Formula & Symmetry & Theory & Result \\
\hline
Mg$_3$CdZn$_2$Te$_6$ & Pm & mBJ & effective mass of electrons 0.20 m_e \\
Y$_2$TeO$_6$ & R$\bar{3}$ & MACE-MPA-0 (machine-learned potential) & bulk elastic modulus 21 GPa \\